When an O atom (bonded to H and C, and to Al of the surface; donating an H bond to F) of intact adsorbed EtOH on AlN(0001) with a 3:4 ratio of adsorbed F to top-layer Al (θ = 1.00 nm⁻²) is calculated with r2SCAN ΔSCF on r2SCAN+rVV10 geometries (remark: not checked against measurements; the slab has an unscreened polarization field; a bond of the surface opens), the core-level O 1s binding-energy shift (relative to O bonded to H and C in gaseous EtOH) is 1.07 eV, the initial-state part of the O 1s shift (relative to O bonded to H and C in gaseous EtOH) is 2.87 eV and the final-state (screening) part of the O 1s shift (relative to O bonded to H and C in gaseous EtOH) is -1.80 eV.
When an O atom (bonded to 1 Si at 1.64 Å and 2 Hf at 2.17 to 2.27 Å; 2.1 Å from the defect's centre; 0.1 Å into the monoclinic HfO2 from the interface) at an O vacancy (charge +2; 0.7 Å into the monoclinic HfO2 from the interface) in a stack of monoclinic HfO2(001) on amorphous SiO2 is calculated with HSE06 (remark: one small model of the interface), the intrinsic-atomic-orbital (IAO) charge of O (ground state) is -0.87 e.
We ran RPBE on a 6-atom Fe cluster on bare WC(0001), ending in W (unreacted with the surface) (remark: the same calculation in r2SCAN+rVV10 missed its lab check; a larger cell may hold a lower, longer shape; its magnetic state differs between methods) and found that its energy of the heaped or upright form less the flat-lying form is 1.17 eV.
We ran harmonic transition-state theory on RPBE//rev-vdW-DF2 on the reaction TaCp2N* → TaCpN* + (Cp)* on N-terminated ε-TaN(10-11) and found that its log10 of the backward rate constant in s⁻¹ (300 °C, per site at unit coverages) is 6.1.
When CH3CH2CH adsorbed on Ir(100) is calculated with RPBE//rev-vdW-DF2 (remark: the same calculation in rev-vdW-DF2 missed its lab check), the formation energy (against CH4(g) and H2(g)) is 2.34 eV.
We ran ωB97X-D3(BJ) on the reactant complex (RC) of the protolysis Ta(CH$_{3}$O)$_{5}$(g) + HCOOH(g) → Ta(CH$_{3}$O)$_{4}$(HCOO)(g) + CH$_{3}$OH(g) (spin singlet) and found that its H-O distance (bond that the reaction forms) is 1.66 Å and its H-O Mayer bond order (bond that the reaction forms) is 0.10.
When ZrO$_{2}$ (polar orthorhombic, No. 29) doped with Ca and W on 6.25% and 6.25% of the cation sites respectively (all stresses relaxed to zero, one SQS model Zr$_{28}$Ca$_{2}$W$_{2}$O$_{64}$, homogeneous (not domain-wall) switching with polar and spacer layers swapped) is calculated with r2SCAN+rVV10 (remark: not checked against measurements), the switching barrier is 27.6 meV per formula unit, the energy of the reversed state relative to the start, with the dopants left in place is -3.6 meV per formula unit and the spontaneous polarization (half the charge switched along c) is 53.1 μC/cm².
We ran PBEsol at r2SCAN's lattice on a Cr$_{\mathrm{i}}$-Al$_{\mathrm{Si}}$ pair in Si-I (charge +1, Cs but nearly C3v symmetry, atom: the defect's Al, with 4 Si and 1 Cr as neighbours) and found that its single-atom (Einstein) wavenumber (stiffest axis, with all other atoms held, 64-site cell, one k-point) is 425 cm-1.
When an O atom (neighbours Ga at 1.87 Å (which has 4 O), Ga at 1.93 Å (4 O), Ga at 1.95 Å (5 O); 2.26 Å from the defect) at an O vacancy (charge 0; the missing O was bonded to 1 In and 2 Ga; nearest metals Ga at 1.6 Å, Ga at 2.1 Å, In at 2.2 Å, Ga at 3.0 Å and Ga at 3.3 Å) in amorphous In-Ga-O with In:Ga = 1:5 (1 eV broadening, energies calibrated against the measured ZnO peak) is calculated with LAK with a full core hole on r2SCAN geometries (remark: not checked against measurements; a learned potential made the glass), the peak cross-section of the O K-edge absorption (1st of 3 peaks) is 1.16 Mb, the peak cross-section of the O K-edge absorption (2nd of 3 peaks) is 0.74 Mb and the peak cross-section of the O K-edge absorption (3rd of 3 peaks) is 0.45 Mb.
When V_O near the GeO$_{2}$/Ge(110) interface (2-coordinated site (all Ge) in amorphous GeO$_{2}$, 0.3 Å away from interface 1) is calculated with HSE06 (remark: one site in one model), the net spin moment (charge state 0) is 0.00 μB and the shortest distance across the vacancy, Ge-Ge (charge state 0) is 2.50 Å.
We ran DD-RSH-CAM on Pt$_{\mathrm{i}}$ in zinc-blende AlP in F$\bar{4}$3m (remark: a lower state may be missing; a charge may not be stable; this method missed its lab check) and found that its highest stable charge is 2 e.
When Rh$_{\mathrm{Si}}$ in β-Si$_{3}$N$_{4}$ in P6$_{3}$/m (charge -1, spin 1, about C1 symmetry, nucleus: Si with 4 N at 1.66 to 1.75 Å, 3.07 Å from the atom with the most spin) is calculated with HSE06 (remark: the isotropic part lacks core polarization), the isotropic ²⁹Si hyperfine coupling a is -7.87 MHz and the axial ²⁹Si hyperfine coupling b (A∥ = a + 2b) is -0.72 MHz.